Computed values

ZnWN2 (space group P63mc) by DFT-r2SCAN -> density 10.91 g/cm³, energy above competing phases 12 meV/atom, cohesive energy 5.19 eV/atom